cubic O<sub>3</sub>Y<sub>2</sub> [Ia-3, no. 206], complex of N replacing O and Hf replacing Y, charge -1, spin 1/2, on the Y site with 6 O at a mean 2.28 Å, about C1 symmetry, nucleus: Hf with 1 N at 2.03 Å and 5 O at 2.09 to 2.35 Å, part of the defect, 3.58 Å from the atom with the most spin by DD-PBE0 on HSE06 geometries (remark: hardly checked against measurements for such a metal; the isotropic part lacks core polarization) → Hf-177 isotropic HFCC 10.3 MHz, dipolar ¹⁷⁷Hf hyperfine coupling constant T (A∥ = a<sub>iso</sub> + 2T) -0.11 MHz
rutile SnO2 [P42/mnm], Ni on Sn's site, charge -1, spin 3/2, about D2h symmetry, nucleus: Sn with 6 O at 2.03 to 2.09 Å, 3.68 Å from the atom with the most spin, mean of 4 alike by r²SCAN on HSE06 geometries (remark: the ground state is unsure) → spin density integrated over the atom's Voronoi cell 0.002 electrons
GaAs [F-43m], N on As's site at the Ga core of the Lomer edge dislocation, Burgers vector 1/2⟨110⟩, line along ⟨110⟩, glide plane (001), core structure: 5/7 ring, one defect per 16.0 Å of line by HSE06 on r²SCAN geometries (remark: the same calculation in r2SCAN missed its lab check in Si; the crystal between the cell's cores is strongly sheared) → segregation energy to the dislocation with E<sub>F</sub> at VBM + 0.28 eV, sign chosen so that positive means attraction 1.17 eV, segregation energy to the dislocation with E<sub>F</sub> at VBM + 0.69 eV, sign chosen so that positive means attraction 1.16 eV
(001) silicon with ZrO<sub>2</sub> over an interlayer of SiO<sub>2</sub>, O atom (bonded to 2 Si at 1.61 to 1.70 Å with an angle of 160°; 1.7 Å from the defect's centre; at the Si/SiO2 interface at the channel's lower face) at a Si dangling bond (backed by two Si and one O) (charge -1; 0.1 Å into the Si from the Si/SiO2 interface at the channel's lower face) in a stack by HSE06 ΔSCF (remark: atoms' shifts narrowly missed their lab check; one small model of the interface) → ΔBE (O 1s, same atom, with defect minus without) -1.08 eV
clean Ge(100)-p(2×2) buckled-dimer surface after addition of 0.8 O atoms per nm², recoil ejection of O from the surface, outward normal impulse on an outermost oxygen atom bound to the surface via 2 germanium neighbors, 1.28 nm² simulation cell at 0 K by r2SCAN meta-GGA (remark: this method missed its lab check on differences between elements' cohesive energies) → neutral O removal energy at frozen geometry 6.13 eV
amorphous In-Ga oxide (In:Ga = 3:1), In atom (neighbours O at 2.09, 2.09, 2.18, 2.26, 2.28 and 2.32 Å; nearest metal Ga at 3.03 Å; 2.67 Å from the defect) at an O vacancy (charge +2; the missing O was bonded to 2 In and 2 Ga; nearest metals Ga at 2.0 Å, Ga at 2.1 Å, In at 2.6 Å, In at 2.7 Å and In at 3.6 Å) by LAK on r²SCAN geometries (remark: such values missed their lab check, which had only other elements; a learned potential made the glass) → ¹¹⁵In nuclear quadrupole coupling constant (C_Q) -246 MHz, electric-field-gradient (EFG) asymmetry η 0.55
initially bare monoclinic HfO2(-111), then modified (O replaced by S: 6.9 per nm²), recoil ejection of HfS from the surface, kick along the outward normal to the group HfS as a whole with ligands that it shared with its neighbours, which has 4 Hf-S and 1 S-Hf bonds to the surface and whose Hf lies 1.21 Å below the highest atom, 1.31 nm² cell at 0 K, one trajectory after a recoil of 16.34 eV by r²SCAN molecular dynamics → potential energy change ΔV at 14.63 fs along the trajectory 1.45 eV, potential energy change ΔV at 29.33 fs along the trajectory 2.84 eV, potential energy change ΔV at 44.66 fs along the trajectory 4.29 eV, potential energy change ΔV at 58.15 fs along the trajectory 5.43 eV, potential energy change ΔV at 75.43 fs along the trajectory 6.44 eV, potential energy change ΔV at 96.43 fs along the trajectory 7.64 eV
(001)-oriented SrVO<sub>3</sub>/P4mm-PbZr<sub>0.5</sub>Ti<sub>0.5</sub>O<sub>3</sub>/SrVO<sub>3</sub> heterostructure with SrO-terminated electrodes under short-circuit boundary conditions, 17 cation planes thick, ending in (Zr,Ti)O2, ordered alloy, cubic perovskite SrVO3 strained to fit the film, abrupt single-domain model, at the interface that the polarization points away from by r²SCAN+rVV10 (remark: not checked against measurements) → area-normalised count of contacts from film oxygen to electrode strontium 25.2 per nm², minimum O(film)–Sr(electrode) interatomic distance d<sub>min</sub> 2.60 Å, average O(film)–Sr(electrode) bond length 2.60 Å, area-normalised count of contacts from film zirconium to electrode strontium 12.6 per nm², minimum Zr(film)–Sr(electrode) interatomic distance d<sub>min</sub> 3.45 Å, average Zr(film)–Sr(electrode) bond length 3.45 Å